First-principles data

Formula & Space group & Case & Theory & Electronic density of states near the Fermi level (within about 0.2 eV) [states/eV per atom] \\
\hline
orthorhombic ordered Be2Zr0.5Ti0.5 & Immm, orthorhombic & +0.5% biaxial strain in the (001) plane & HISS & 0.363 \\